{"compound": "ZrHf3C2Se2", "space_group": "P3m1, trigonal", "method": "r2SCAN", "electronic DOS at the Fermi energy [per eV per atom]": 0.16}